{"formula": "Mo(CO)6 on amorphous SiO2 with 4.1 OH/nm²", "case": "molecular adsorbate, areal density 0.69 nm⁻²", "xc": "RPA@PBEsol//r2SCAN+rVV10", "remark": "not checked against measurements; one small patch, and a learned potential made the glass; the surface is metastable, as it has a lower form", "adsorption energy (negative if bound) [eV]": -0.58}